DFT results

* Be4HfTi3Si4 (space group P2/m, no. 10), Nb_Ti (site 3 of 3), 1-in-6 replacement: GGA-PBE (remark: doubtful: it includes the strain energy of another functional's geometry) substitution energy 0.32 eV
* GeBi2Te4, Cd_Bi (site 2 of 2) in a sheet, 1-in-8 replacement: GGA-PBEsol (remark: doubtful) work function 4.99 eV
* CuPt-ordered In0.5Ga0.5Sb (space group R3m, no. 160), neutral Sb_In, supercell size: 28 atoms, reference: pure elements: SevenNet-0 (machine-learned potential) defect formation energy 0.67 eV
* PbCdSe2(100) surface (space group Pmn21, no. 31), 8.1 Å slab: PBE+D3(BJ) conduction band minimum below the vacuum level 3.93 eV
* HfNbSnS6 (space group P3m1), Zr substituting for Hf, 1 in 4: DFT-LDA DOS within ~0.4 eV of E_F 0.262 states/eV per atom
* MgCuAs(001) surface (space group P4/nmm, no. 129), 6.2 Å slab: GGA-PBEsol E_surf 0.66 J/m2
* ordered NiGe0.5Si0.5 (space group Pmc21, no. 26): r²SCAN DOS within ~0.2 eV of E_F 0.266 states/eV per atom
* MgCdZn4O6 (space group Cm, no. 8): MACE-MPA-0 (machine-learned potential) (remark: without LO-TO splitting) ω_max(Γ) 511 cm⁻¹
* α-PbF2 (space group Pnma), (001) surface, 7.6 Å film: HSE06@PBE conduction band minimum below the vacuum level 1.72 eV
* NaFeN (space group Cmc21, no. 36), neutral v_Na, -1% biaxial epitaxial strain on (10-10) (ordered-phase indexing), 24-atom simulation cell: GGA-PBE (remark: doubtful) net μ_spin per cell 0.025 Bohr magnetons, largest atomic spin magnetic moment 0.012 Bohr magnetons
* Ge3Si3N8 (space group P-6), O substituting for N (next to 3 Si), 1 in 16: GGA-PBEsol unit-cell parameter a 7.924 angstrom, c 3.011 angstrom, mean dopant–neighbour distance over the 3 closest atoms 1.814 angstrom, relative change in mean atomic volume 1.684 %
* SrCo2As2(101) surface (space group I4/mmm, no. 139), 7.4 Å slab: r²SCAN (remark: doubtful: it includes the strain energy of another functional's geometry) E_surf 1.01 J/m2
* GaAlPSb(11-20) surface (space group R3m, no. 160), 8.3 Å slab: PBE+D3 calculated minimum direct band gap 1.168 eV
* GeSe2, thin (110)-oriented layer, slab thickness of about 7 Å: RPBE+D3 work function 4.65 eV
* TaNb2Cr3N6 (space group P31m): SCAN (remark: doubtful: it includes the strain energy of another functional's geometry) energy of mixing ΔE_mix (reference states: NbCrN2 and TaCrN2, both in space group P3m1) -4.655 meV per atom
* YSc2AlN4 (space group Cm), (010) surface, 7.9 Å film: HSE calculated minimum direct band gap 1.563 eV
* Sc3AlN4 (space group P4/mmm), neutral N vacancy (next to 6 Sc), 32-atom cell, from the pure elements: r²SCAN (remark: doubtful: it includes the strain energy of another functional's geometry) defect formation energy 4.56 eV
* ordered In0.5Ga0.5Se (space group P63mc, no. 186), two-dimensional structure, number of layers: 1: r²SCAN+D3(BJ) (remark: doubtful) ionisation energy 6.37 eV
* Ti2HgSn, thin (110)-oriented layer, t_film ≈ 7 Å, surface ∥ parent {101}_tet, Pb replacing the outermost Hg: GGA-PBE DOS within ~0.2 eV of E_F 0.913 states/eV per atom
* CoPtNi (space group I4mm, no. 107): EAM (force field) (remark: without LO-TO splitting) ω_max(Γ) 273 cm⁻¹
* ferroelectric LiTaO3(11-20) surface, 7.7 Å slab: RPBE calculated minimum direct band gap 2.989 eV [measured: bulk LiTaO3 (R3c): smallest direct gap 4.9 eV (298 K)]
* Li4NF(001) surface (space group I41/a, no. 88), 4.9 Å slab: GGA-PBE calculated minimum direct band gap 0.786 eV
* ordered InSe0.125S0.875 (space group Cm, no. 8): GGA-PBEsol cell volume per atom 23.3 Å^3/atom
* hexagonal close-packed Pb(0001) surface, 11.7 Å slab: r²SCAN (remark: doubtful: it includes the strain energy of another functional's geometry) E_surf 0.23 J/m2 [measured: Pb (Fm-3m): mean surface energy 0.56 J/m² (generally measured just below the melting point)]
* half-Heusler TaRuSb, neutral Ta_i, periodic cell with 24 atoms: HSE (remark: doubtful: the moment doesn't fit the electron count, so bands are partly filled on this k-mesh) calculated electronic gap between occupied and empty levels 0.000 eV, net μ_spin per cell 1.75 Bohr magnetons, largest atomic spin magnetic moment 0.607 Bohr magnetons
* Pt: rev-vdW-DF2 DOS within ~0.4 eV of E_F 1.430 states/eV per atom
* ScGe2SbS5 (space group P3m1, no. 156): rev-vdW-DF2 unit-cell parameter a 3.808 angstrom, c 15.31 angstrom, ρ 4.079 g/cc, mean nearest-neighbor separation 2.628 angstrom, average layer-to-layer distance 15.31 angstrom
* InAuPdSn (space group P3m1), (11-20) surface, 6.3 Å film: GGA-PBEsol work function 4.47 eV
* ordered Zn0.25Hg0.75Te (space group P-43m, no. 215): PBEsol+D3(BJ)-ATM energy of mixing ΔE_mix (reference states: HgTe and ZnTe, both in space group F-43m) 7.733 meV per atom
* SrCaSi (space group Pnma, no. 62), neutral Ca_Sr, supercell size: 24 atoms, reference: pure elements: r²SCAN defect formation energy 0.08 eV
* InGaO3 (space group R3c), (11-20) surface, 7.9 Å film: GGA-PBEsol ionisation energy 6.95 eV
* Y2TaNbO8 (space group P-1, no. 2): GGA-PBE mean interatomic distance between tantalum and its 6 nearest neighbouring atoms 2.015 angstrom